AgCdAlTe3 in Cm, -0.8% biaxial strain in the (001) plane | hybrid DFT (HSE06) (remark: doubtful) | directional harmonic mean hole mass ⟨1/mh*⟩⁻¹: 0.601 m_0
ZnSiPAs in Cc | DFT-LDA | directional harmonic mean hole mass ⟨1/mh*⟩⁻¹: 0.205 m_0
Kr in P63/mmc, at 2 GPa | DFT-LDA | directional harmonic mean hole mass ⟨1/mh*⟩⁻¹: 1.173 m_0
C6Cl2N4S2 in P21/c, at 6 GPa | r2SCAN+D3(BJ) | directional harmonic mean hole mass ⟨1/mh*⟩⁻¹: 2.301 m_0
Rb2KCs3O6 in Imm2, under biaxial strain of -1.2% in the (001) plane | N12 | directional harmonic mean hole mass ⟨1/mh*⟩⁻¹: 2.292 m_0
CsBrF2 in R-3m | DFT (r2SCAN) (remark: doubtful) | directional harmonic mean hole mass ⟨1/mh*⟩⁻¹: 3.555 m_0
Cd2PbSSe2 in Cm | DFT (PBEsol) (remark: doubtful) | directional harmonic mean hole mass ⟨1/mh*⟩⁻¹: 0.908 m_0
HfZnCdSe4 in I-4 | DFT (PBEsol) | directional harmonic mean hole mass ⟨1/mh*⟩⁻¹: 0.777 m_0
ordered Cd0.25Mg0.75O in Pmm2 | DFT (r2SCAN) (remark: doubtful) | directional harmonic mean hole mass ⟨1/mh*⟩⁻¹: 2.299 m_0
Hg2Cs2Se3 in C2/m | HLE17 (remark: doubtful) | directional harmonic mean hole mass ⟨1/mh*⟩⁻¹: 0.916 m_0
α-Mg2C3 | LMBJ (remark: doubtful) | directional harmonic mean hole mass ⟨1/mh*⟩⁻¹: 1.422 m_0
cubic TiSrO3 in Pm-3m, [001], [110] shear strain component = +3% | vdW-DF-C09 | directional harmonic mean hole mass ⟨1/mh*⟩⁻¹: 1.149 m_0 | E_strain: 4.077 meV atom⁻¹ | shear stress component: 3.679 GPa
Al2CaP2 in R-3m | DFT (r2SCAN) | directional harmonic mean hole mass ⟨1/mh*⟩⁻¹: 0.242 m_0
AlIn2P3 in Cm | DFT (PBEsol) | directional harmonic mean hole mass ⟨1/mh*⟩⁻¹: 0.278 m_0
MnSe in R-3m | r2SCAN+rVV10 | directional harmonic mean hole mass ⟨1/mh*⟩⁻¹: 0.295 m_0 | largest single-site spin moment (m_max): 4.347 μ_B
Al4B3P3As4 in R3m, uniaxial strain ε = +1.5% along [0001] | AK13 | directional harmonic mean hole mass ⟨1/mh*⟩⁻¹: 0.359 m_0
BiLiO2 in P4/nmm | rev-vdW-DF2 | directional harmonic mean hole mass ⟨1/mh*⟩⁻¹: 0.281 m_0 | median ħω of optical transitions: 3.475 eV
C14H8S6 in P21/c, at 1 GPa | vdW-DF-cx | directional harmonic mean hole mass ⟨1/mh*⟩⁻¹: 2.007 m_0
MnAg2SiSSe3 in Cm | DFT-LDA (remark: doubtful) | directional harmonic mean hole mass ⟨1/mh*⟩⁻¹: 0.792 m_0
ZnPtY2O6 in R-3 | DFT (PBEsol) | directional harmonic mean hole mass ⟨1/mh*⟩⁻¹: 1.407 m_0
Al3In4N7 in R3m, lattice parameters set to Sc4Al3N7 values | r2SCAN+rVV10 | directional harmonic mean hole mass ⟨1/mh*⟩⁻¹: 0.673 m_0
Mg6S5Se in C222 | DFT (r2SCAN) (remark: doubtful) | directional harmonic mean hole mass ⟨1/mh*⟩⁻¹: 0.726 m_0
PbHg2SeTe2 in Cm | DFT (PBEsol) | directional harmonic mean hole mass ⟨1/mh*⟩⁻¹: 0.585 m_0
SnIn2SrO6 in R-3 | DFT-LDA (remark: doubtful) | directional harmonic mean hole mass ⟨1/mh*⟩⁻¹: 2.272 m_0
LiYbS2 in R-3m | BEEF-vdW (remark: 4f levels left out) | directional harmonic mean hole mass ⟨1/mh*⟩⁻¹: 0.898 m_0 | G_Hill: 32.79 GPa | aggregate Young's modulus Y (VRH): 81.75 GPa | stiffness matrix element C11: 123.2 GPa | stiffness matrix element C12: 32.56 GPa
C3H5N3O8 in Cmc21, under biaxial strain of -1.5% in the (001) plane | HSE06+D3(BJ) (remark: doubtful) | directional harmonic mean hole mass ⟨1/mh*⟩⁻¹: 3.891 m_0
Hg4CaSr3O8 in Pm | DFT (r2SCAN) | directional harmonic mean hole mass ⟨1/mh*⟩⁻¹: 0.729 m_0
ZnMg2O3 in I4/mmm, (100) plane strained biaxially by +1%, remaining dimensions unchanged | DFT-LDA (remark: doubtful) | directional harmonic mean hole mass ⟨1/mh*⟩⁻¹: 0.811 m_0
LiTiRhSn in F-43m | hybrid DFT (HSE06) (remark: doubtful) | directional harmonic mean hole mass ⟨1/mh*⟩⁻¹: 0.832 m_0
V2ZrBaO8 in P-3m1 | DFT (r2SCAN) (remark: doubtful) | directional harmonic mean hole mass ⟨1/mh*⟩⁻¹: 2.111 m_0
C12H16CdN2O8 in C2/m, at 1.5 GPa | r2SCAN+D3(BJ)-ATM (remark: doubtful) | directional harmonic mean hole mass ⟨1/mh*⟩⁻¹: 3.868 m_0
In2Sr2Se5 in Ima2 | DFT (r2SCAN) | directional harmonic mean hole mass ⟨1/mh*⟩⁻¹: 0.427 m_0